glassy InGaZnO$_{4}$, Ga atom (neighbours O at 1.83, 1.86, 1.86 and 1.88 Å; nearest metal Zn at 3.08 Å; 4.58 Å from the defect) at an O vacancy (charge +1; the missing O was bonded to 1 In and 3 Zn; nearest metals Zn at 1.9 Å, Zn at 2.1 Å, In at 2.1 Å, Zn at 2.5 Å and Ga at 3.3 Å); HSE06 on r2SCAN geometries (remark: not checked against measurements; a learned potential made the glass; it may ionize in a larger cell; this method's Ga and In couplings were 30 to 70% too small in two measured radicals; the isotropic part lacks core polarization; this form is never the stable one in HSE06); isotropic ⁶⁹Ga hyperfine interaction A$_{iso}$ 135 MHz; smallest-magnitude ⁶⁹Ga A-tensor principal value 131 MHz; intermediate-magnitude principal value of the ⁶⁹Ga hyperfine tensor 131 MHz; ⁶⁹Ga hyperfine principal value (largest in magnitude) 143 MHz
amorphous gallium-zinc oxide (5:1 Ga:Zn), Ga atom (neighbours O at 1.83, 1.84, 1.86 and 1.87 Å; H at 2.14 Å; nearest metal Ga at 3.20 Å; 2.14 Å from the defect) at interstitial H (charge 0; as H on metal; nearest metals Ga at 2.0 Å, Ga at 2.1 Å, Ga at 2.3 Å, Ga at 2.5 Å and Ga at 3.0 Å); LAK on r2SCAN geometries (remark: a learned potential made the glass; the isotropic part lacks core polarization; this form is never the stable one in HSE06); isotropic ⁶⁹Ga hyperfine interaction A$_{iso}$ -87.7 MHz; smallest-magnitude ⁶⁹Ga A-tensor principal value -84.3 MHz; intermediate-magnitude principal value of the ⁶⁹Ga hyperfine tensor -87.8 MHz; ⁶⁹Ga hyperfine principal value (largest in magnitude) -91.2 MHz